First-principles data

Within r2SCAN+rVV10 with HSE06 band edges, a Sb₂Se₃ (101)/Cu₃NbS₄ (110) junction is found to have a valence band lineup (Sb₂Se₃ measured from Cu₃NbS₄) of -0.23 eV and a conduction band lineup (Sb₂Se₃ measured from Cu₃NbS₄) of -1.47 eV.

Within r2SCAN+rVV10, Os (0001) on an YF₃ (010) substrate (remark: this method failed a lab check: a work of adhesion's change between two substrates) is found to have a work of separation of 0.51 J m-2, a W_adh (upper limit 2 × metal surface energy) of 0.51 J m-2 and an equilibrium contact angle of 149 deg.

PtSi (101) on BiF₃ (101) was studied in r2SCAN+rVV10 (remark: this method failed a lab check: work of separation), where its work of separation equals 0.72 J m-2.

the β-Ga₂O₃/β-Al₀.₂₅In₀.₂₅Ga₁.₅O₃ interface, coherently strained to (2̄01)-oriented β-Al₀.₂₅In₀.₂₅Ga₁.₅O₃ was studied in a dielectric-dependent hybrid + spin-orbit coupling (remark: this method failed a lab check: barrier for holes), where its valence band lineup (β-Ga₂O₃ measured from β-Al₀.₂₅In₀.₂₅Ga₁.₅O₃) equals -0.076 eV.